DFT results

We ran HSE06-D3(BJ)//r2SCAN+rVV10 on the reaction O-H* + Hf(OtBu)4 → O-Hf(OtBu)3* + tBuOH (Hf(OtBu)4 = tetrakis(tert-butoxo)hafnium) at a full inhibitor layer of butylphosphonic acid (bound by BuPO3H2 + OH* → PC4H10O3* + H2O; 3.4 per nm²), less one molecule per cell, on amorphous SiO₂ with 4.1 OH/nm² (A = 1.45 nm² per cell) (remark: not checked against measurements; from a constrained structure, not a true saddle; one patch of a glass that a learned potential made; the slab has a lower form) and found that its transition-state energy (relative to the separated reactants) is 0.92 eV and its activation barrier (from the adsorbed state) is 1.99 eV.
When the reaction N-H* + HfCp(NMe2)3 → N-Hf(C5H5)(NMe2)2* + HNMe2 (HfCp(NMe2)3 = (cyclopentadienyl)tris(dimethylamido)hafnium) at a full inhibitor layer of butyltrihydroxysilane (bound by Si(nBu)(OH)3 + NH2* → SiC4H11O3* + NH3; 3.4 per nm²) on amorphous Si₃N₄ with surface densities of 4.3 NH₂ and 4.3 NH per nm² (A = 1.16 nm² per cell) is calculated with r2SCAN+rVV10 (remark: not checked against measurements; from a constrained structure, not a true saddle; its edge-sharing tetrahedra may be unusually reactive; one patch of a glass that a learned potential made; the slab has a lower form), the transition-state energy (relative to the separated reactants) is 6.18 eV, the activation barrier (from the adsorbed state) is 6.91 eV and the shift of the transition-state energy by the inhibitor (inhibited less uninhibited surface, each at its best site) is 6.66 eV.
When the reaction AlMe2(OiPr) → AlMe(OiPr)* + Me* (AlMe2(OiPr) = isopropoxodimethylaluminium) at a full inhibitor layer of acetylacetone (enol) (bound by Hacac → C5H7O2* + ½ H2; 2.5 per nm²) on bare Ru(0001) (1.57 nm² cell) is calculated with r2SCAN+rVV10 (remark: not checked against measurements; the inhibitors move aside, over an unknown barrier), the transition-state energy (relative to the separated reactants) is -0.41 eV, the activation barrier (from the adsorbed state) is 1.10 eV and the reaction energy (from the separated reactants to the adsorbed products) is -0.93 eV.
When the reaction Si-H + HF → Si-F + H2 of one molecule with one Si-H bond in silicon-rich amorphous SiN:H containing 13 at.% hydrogen (modeled as Si₅₂N₅₆H₁₆) (at one Si–H bond of length 1.47 Å chosen for a low saddle-point energy, with nearest neighbours 1 H and 3 N for the attacked atom and 1 Si for the leaving atom) is calculated with r2SCAN+rVV10 (remark: barely checked against measurements; the glass is a bond-switching model; probably about 0.2 eV too low, to judge by coupled cluster on molecules; the highest of 2 saddles; the H passes by way of another atom), the transition-state energy (relative to the free gas and the empty glass) is 0.93 eV and the activation barrier (from the molecule's lowest state beside the bond) is 0.08 eV.